| compound | functional | C–O distance in the transition state, breaking bond [Å] | ν‡ (magnitude of the imaginary frequency, fixed slab) [1/cm] | net Bader charge on the adsorbate in the activated complex [e] | E_ZPE(TS) − E_ZPE(IS) [eV] |
|---|---|---|---|---|---|
| bond scission of adsorbed CCO that gives C2* and O* on molybdenum (110) | rev-vdW-DF2 | 1.58 | 433 | -1.91 | -0.04 |
| the reaction CF3C(O)CC(O)O* → CF3C(O)CCO* + O* on Cu(111) | rev-vdW-DF2 | 2.00 | 275 | -1.48 | -0.03 |